Calculated properties

compound & space group & case & theory & remark & result \\
\hline
gaseous SiCl2⁺ & - & doublet, cation of: silicon dichloride & ωB97X-D3(BJ) & - & Hirshfeld charge on Si 0.70 e; partial charge per Cl atom (Hirshfeld) 0.15 e; Hirshfeld spin population on the Si atom 0.69; Hirshfeld atomic spin population of each Cl 0.16 \\
Si(001)-(2×1):Cl at an in-plane strain of −3.0% & - & reaction SiCl2(g) + Cl* → SiCl3* (insertion in a surface bond) at a surface Si atom, 2.22 nm² slab cell & transition-state theory on HSE06-D3(BJ)//r2SCAN+rVV10 & not checked against measurements & log10 k_ads→TS (k in s⁻¹) at 800 °C 9.3; log10 k_ads→TS (k in s⁻¹) at 1000 °C 9.7 \\
amorphous In-Ga-Zn-O (In:Ga:Zn = 3:1:1) & - & In atom (with a share of the trapped electrons; neighbours O at 2.06, 2.27, 2.27 and 2.65 Å; nearest metal Ga at 2.91 Å; 3.59 Å from the defect) at interstitial H (charge -1; as a hydroxyl; nearest metals Ga at 2.4 Å, Zn at 2.7 Å, Ga at 2.8 Å, Zn at 2.8 Å and Zn at 3.0 Å) & HSE06 ΔSCF on r2SCAN geometries & not checked against measurements; a learned potential made the glass; it may ionize in a larger cell; metals trap two of the electrons, and in HSE06 such forms are almost never as stable as charge +1; includes a lasting rearrangement of the glass; without the cell's charged background, about 0.2 eV higher per unit of positive charge & E_B(In 3d) − ⟨E_B(In 3d, defect-free film)⟩ -0.88 eV \\
F_O in amorphous In-Ga-Zn-O (In:Ga:Zn = 1:1:2) & - & O site with initial bond lengths O–Zn = 1.94 and 2.00 Å, O–In = 2.12 Å, O–Ga = 2.14 Å & HISS & a learned potential made the glass; not checked against measurements; one site in one model; includes a lasting rearrangement of the glass & E_c − ε(-/+) -0.33 eV \\
gas-phase reaction Mo(NtBu)2Cl2 → Mo(NtBu)2Cl + Cl & - & - & r2SCAN-D4//PBE0-D3(BJ) & - & DH_298 (bond dissociation enthalpy) 421.1 kJ mol⁻¹ \\
O vacancy with 2 added H atoms near the amorphous Al2O3/amorphous InGaZnO4 interface & - & within non-crystalline Al2O3, 5.1 Å from interface no. 1 & r²SCAN & one site in one model; shallow levels aren't counted; the passivant doesn't stay bonded at the defect & stable charge state q at E_F = E_V (amorphous InGaZnO4) 4 e; stable charge q with the Fermi energy at the amorphous InGaZnO4 conduction-band edge 2 e \\
step in which adsorbed IrHF5 and adsorbed H react to give adsorbed IrF5 and adsorbed H2 on Al/Ir-terminated IrAl(110) & - & - & optB88-vdW//rev-vdW-DF2 & this method puts whole depositions too far uphill & reaction energy with each species adsorbed separately 0.15 eV \\
the gas-phase ion-pair formation e⁻ + Ti(C5Me5)(OMe)3 → Ti(OMe)3⁺ + C5Me5⁻ + e⁻ & - & - & ωB97M-V//ωB97X-D3(BJ) & not checked against measurements & reaction threshold energy from thermochemistry at 0 K 8.36 eV \\
dried amorphous SiO2, with strained, exposed Si and 1.4 free OH per nm² & - & surface O atom (bonded to H and Si, and to Hf of the adsorbate; 0.3 Å below the adsorbate-free surface's top heavy atom) beside intact adsorbed HfCl4, coverage 0.69 per nm² & HSE06 ΔSCF on r2SCAN+rVV10 geometries & its lab check passed, but had no case like this; one small patch, and a learned potential made the glass; the surface is metastable, as it has a lower form; at best metastable, as a reacted form is lower & oxygen 1s ionisation energy referred to the adsorbate-free surface's vacuum level after calibration against a single measured line 539.70 eV; E_B(O 1s) − E_B(substrate O 1s) 1.55 eV \\
gaseous TaCl5(AsH3) & - & name: (arsine)pentachlorotantalum & B2GP-PLYP-D3(BJ)//ωB97X-D3(BJ) & not checked against measurements; DFT may falsely share the charge between the ion's pieces & adiabatic ionization energy (cation is a weakly bound complex of fragments) 9.35 eV \\
gas-phase reaction SiH2(CO) → SiH2 + CO & - & - & a collision-limit estimate on CCSD(T)//PBE0-D3(BJ) & not checked against measurements & upper limit of log10 k∞ (k∞ in s⁻¹) at 200 °C 7.0; upper limit of log10 k∞ (k∞ in s⁻¹) at 300 °C 8.7; upper limit of log10 k∞ (k∞ in s⁻¹) at 400 °C 9.8 \\
gallium(III) arsenide & F-43m, No. 216 & C on Ga's site at the extrinsic stacking fault on (111), +1 charge state, referenced to the corresponding bulk site on the energetically favored side of the polar fault & PBEsol on rescaled r2SCAN geometries (VASP) & not checked against measurements; uncertain by about 0.005 eV from the potential step across the fault & site energy E_site in cubic (ABC) stacking at a distance of 1.2 Å from the central plane of the fault in the anion-face direction -0.016 eV; segregation energy in a hexagonally stacked layer 2.0 Å from the fault centre towards the cation face 0.017 eV; E_site at d = 5.3 Å from the fault center (cation-face side, cubic layer) -0.034 eV \\